formula & symmetry & functional & electron effective mass [m_e] \\
\hline
Sr$_{2}$CaO$_{3}$ & P-3m1 & HSE06 & 0.52 \\